Calculated properties

compound; space group; functional; remark; largest atomic moment [μB]; magnetisation [T]; size of the spin polarisation at Fermi level [%]; lead of parallel spins over the best other order [meV per magnetic atom]
vanadium sulfide VS2; P3; r2SCAN+rVV10; the magnetic order is undecided; 0.91; 0.01; 33; -1